rhombohedral La2Pt6ZnB (space group R-3m) was studied in r²SCAN, where its electrons per atom (filled shells, Zn 3d) equals 9.9, its band centre from the Fermi level (filled shells, Zn 3d) equals -7.33 eV, its electrons per atom (filled shells, B 2p) equals 2.7 and its band centre from the Fermi level (filled shells, B 2p) equals -5.18 eV.

triclinic Li8NbO6 (space group P-1) was studied in r²SCAN, where its electrons per atom (filled shells, Nb 4d) equals 2.9, its band centre from the valence band top (filled shells, Nb 4d) equals -5.31 eV, its electrons per atom (filled shells, O 2p) equals 5.3 and its band centre from the valence band top (filled shells, O 2p) equals -5.32 eV.

tetragonal V4W3Mo4 (space group I4/mmm) was studied in r²SCAN, where its electrons per atom (filled shells, V 3d) equals 3.9, its band centre from the Fermi level (filled shells, V 3d) equals -1.58 eV, its electrons per atom (filled shells, W 5d) equals 4.9, its band centre from the Fermi level (filled shells, W 5d) equals -2.61 eV, its electrons per atom (filled shells, Mo 4d) equals 5.3 and its band centre from the Fermi level (filled shells, Mo 4d) equals -2.45 eV.

hexagonal YRh3Cu2 (space group P6/mmm) was studied in r²SCAN, where its electrons per atom (filled shells, Y 4d) equals 2.0, its band centre from the Fermi level (filled shells, Y 4d) equals -2.63 eV, its electrons per atom (filled shells, Rh 4d) equals 8.4, its band centre from the Fermi level (filled shells, Rh 4d) equals -2.55 eV, its electrons per atom (filled shells, Cu 3d) equals 9.6 and its band centre from the Fermi level (filled shells, Cu 3d) equals -3.21 eV.

rhombohedral La4ZnGa2 (space group R-3m) was studied in r²SCAN, where its electrons per atom (filled shells, La 5d) equals 2.2, its band centre from the Fermi level (filled shells, La 5d) equals -1.45 eV, its electrons per atom (filled shells, La 4f) equals 0.1, its band centre from the Fermi level (filled shells, La 4f) equals -0.89 eV, its electrons per atom (filled shells, Zn 3d) equals 9.9 and its band centre from the Fermi level (filled shells, Zn 3d) equals -7.31 eV.

monoclinic C10H18O7 (space group P2_1) was studied in r²SCAN+rVV10, where its electrons per atom (filled shells, C 2p) equals 2.7, its band centre from the valence band top (filled shells, C 2p) equals -4.90 eV, its electrons per atom (filled shells, H 1s) equals 0.7, its band centre from the valence band top (filled shells, H 1s) equals -4.98 eV, its electrons per atom (filled shells, O 2p) equals 4.6 and its band centre from the valence band top (filled shells, O 2p) equals -3.44 eV.

trigonal Rb3NaCo2Br8 (space group P-3m1) was studied in r²SCAN+U+rVV10, where its electrons per atom (filled shells, Rb 4p) equals 6.0, its band centre from the valence band top (filled shells, Rb 4p) equals -9.46 eV, its electrons per atom (filled shells, Co 3d) equals 7.3, its band centre from the valence band top (filled shells, Co 3d) equals -2.99 eV, its electrons per atom (filled shells, Br 4p) equals 5.7 and its band centre from the valence band top (filled shells, Br 4p) equals -1.30 eV.

orthorhombic V3MnRu4 (space group Pmmm) was studied in r²SCAN, where its electrons per atom (filled shells, V 3d) equals 3.8, its band centre from the Fermi level (filled shells, V 3d) equals -2.92 eV, its electrons per atom (filled shells, Mn 3d) equals 5.5, its band centre from the Fermi level (filled shells, Mn 3d) equals -3.09 eV, its electrons per atom (filled shells, Ru 4d) equals 7.3 and its band centre from the Fermi level (filled shells, Ru 4d) equals -3.43 eV.

Within r²SCAN+rVV10, trigonal Rb3KW2S8 (space group P-3m1) is found to have an electrons per atom (filled shells, Rb 4p) of 6.0, a band centre from the valence band top (filled shells, Rb 4p) of -10.11 eV, an electrons per atom (filled shells, K 3p) of 6.0, a band centre from the valence band top (filled shells, K 3p) of -12.81 eV, an electrons per atom (filled shells, W 5d) of 4.6 and an electrons per atom (filled shells, S 3p) of 4.7.

orthorhombic SrLaCuTeSe2 (space group Cmcm) was studied in r²SCAN+rVV10, where its electrons per atom (filled shells, La 5d) equals 1.9, its electrons per atom (filled shells, La 4f) equals 0.2, its band centre from the valence band top (filled shells, La 4f) equals -1.41 eV, its electrons per atom (filled shells, Cu 3d) equals 9.8, its band centre from the valence band top (filled shells, Cu 3d) equals -1.89 eV and its electrons per atom (filled shells, Te 5s) equals 1.7.

triclinic C15H17N5S2 (space group P-1) was studied in r²SCAN+rVV10, where its electrons per atom (filled shells, S 3p) equals 4.1 and its band centre from the valence band top (filled shells, S 3p) equals -3.11 eV.

Within r²SCAN+rVV10, monoclinic C6H12N2S2 (space group P2_1/c) is found to have an electrons per atom (filled shells, C 2p) of 2.9, a band centre from the valence band top (filled shells, C 2p) of -5.65 eV, an electrons per atom (filled shells, H 1s) of 0.7, a band centre from the valence band top (filled shells, H 1s) of -6.02 eV, an electrons per atom (filled shells, N 2p) of 3.8 and a band centre from the valence band top (filled shells, N 2p) of -4.64 eV.

monoclinic Zn5Ga4Al2 (space group C2/m) was studied in r²SCAN, where its electrons per atom (filled shells, Zn 3d) equals 10, its band centre from the Fermi level (filled shells, Zn 3d) equals -7.93 eV, its electrons per atom (filled shells, Ga 4s) equals 1.3, its band centre from the Fermi level (filled shells, Ga 4s) equals -5.94 eV, its electrons per atom (filled shells, Ga 4p) equals 2.3 and its band centre from the Fermi level (filled shells, Ga 4p) equals -3.84 eV.

triclinic C27H20Br2O3 (space group P1) was studied in r²SCAN+rVV10, where its electrons per atom (filled shells, C 2p) equals 2.8, its band centre from the valence band top (filled shells, C 2p) equals -4.68 eV, its electrons per atom (filled shells, H 1s) equals 0.7, its band centre from the valence band top (filled shells, H 1s) equals -5.33 eV, its electrons per atom (filled shells, O 2p) equals 4.6 and its band centre from the valence band top (filled shells, O 2p) equals -3.44 eV.

Ca4Rh7Bi6 (space group Im-3m) was studied in r²SCAN, where its electrons per atom (filled shells, Rh 4d) equals 8.6, its band centre from the Fermi level (filled shells, Rh 4d) equals -2.17 eV, its electrons per atom (filled shells, Bi 6s) equals 1.7, its band centre from the Fermi level (filled shells, Bi 6s) equals -11.57 eV, its electrons per atom (filled shells, Bi 6p) equals 3.6 and its band centre from the Fermi level (filled shells, Bi 6p) equals -3.43 eV.

Within r²SCAN, orthorhombic Sc6NiIr5 (space group Cmmm) is found to have an electrons per atom (filled shells, Sc 3d) of 1.9, a band centre from the Fermi level (filled shells, Sc 3d) of -2.93 eV, an electrons per atom (filled shells, Ni 3d) of 8.9, a band centre from the Fermi level (filled shells, Ni 3d) of -2.01 eV, an electrons per atom (filled shells, Ir 5d) of 8.1 and a band centre from the Fermi level (filled shells, Ir 5d) of -3.17 eV.

Within r²SCAN, hexagonal TiNiGa (space group P6_3/mmc) is found to have an electrons per atom (filled shells, Ga 4p) of 2.7 and a band centre from the Fermi level (filled shells, Ga 4p) of -3.10 eV.

Within r²SCAN, tetragonal SrAl3Ge (space group I4mm) is found to have an electrons per atom (filled shells, Al 3p) of 2.2, a band centre from the Fermi level (filled shells, Al 3p) of -3.73 eV, an electrons per atom (filled shells, Ge 4s) of 1.4, a band centre from the Fermi level (filled shells, Ge 4s) of -9.08 eV, an electrons per atom (filled shells, Ge 4p) of 3.2 and a band centre from the Fermi level (filled shells, Ge 4p) of -3.57 eV.

Within r²SCAN, monoclinic Au7In2Ga2 (space group C2/m) is found to have an electrons per atom (filled shells, Au 5d) of 9.6, a band centre from the Fermi level (filled shells, Au 5d) of -4.80 eV, an electrons per atom (filled shells, In 5s) of 1.4, a band centre from the Fermi level (filled shells, In 5s) of -5.65 eV, an electrons per atom (filled shells, In 5p) of 2.1 and a band centre from the Fermi level (filled shells, In 5p) of -3.86 eV.

Sr2RhPdBi4 (space group Amm2) was studied in r²SCAN+rVV10, where its electrons per atom (filled shells, Rh 4d) equals 8.6, its band centre from the Fermi level (filled shells, Rh 4d) equals -2.34 eV, its electrons per atom (filled shells, Pd 4d) equals 9.4, its band centre from the Fermi level (filled shells, Pd 4d) equals -3.23 eV, its electrons per atom (filled shells, Bi 6s) equals 1.8 and its band centre from the Fermi level (filled shells, Bi 6s) equals -11.25 eV.

Within r²SCAN+rVV10, monoclinic K3Sb2 (space group C2/c) is found to have an electrons per atom (filled shells, K 3p) of 6.0, a band centre from the Fermi level (filled shells, K 3p) of -14.81 eV, an electrons per atom (filled shells, Sb 5s) of 1.7, a band centre from the Fermi level (filled shells, Sb 5s) of -8.46 eV, an electrons per atom (filled shells, Sb 5p) of 4.1 and a band centre from the Fermi level (filled shells, Sb 5p) of -1.49 eV.

rhombohedral CuSe3I (space group R-3m) was studied in r²SCAN+rVV10, where its electrons per atom (filled shells, Cu 3d) equals 9.8, its band centre from the valence band top (filled shells, Cu 3d) equals -1.46 eV, its electrons per atom (filled shells, Se 4p) equals 4.1, its band centre from the valence band top (filled shells, Se 4p) equals -3.54 eV, its electrons per atom (filled shells, I 5p) equals 5.4 and its band centre from the valence band top (filled shells, I 5p) equals -2.29 eV.

La2SbSe5 (space group Pbam) was studied in r²SCAN+rVV10, where its electrons per atom (filled shells, Se 4p) equals 4.5 and its band centre from the Fermi level (filled shells, Se 4p) equals -2.73 eV.

Within r²SCAN, triclinic KSb2(PO4)(SO4)2 (space group P-1) is found to have an electrons per atom (filled shells, K 3p) of 6.0, a band centre from the valence band top (filled shells, K 3p) of -11.18 eV, an electrons per atom (filled shells, Sb 5s) of 1.7, a band centre from the valence band top (filled shells, Sb 5s) of -5.58 eV, an electrons per atom (filled shells, Sb 5p) of 1.4 and a band centre from the valence band top (filled shells, Sb 5p) of -4.59 eV.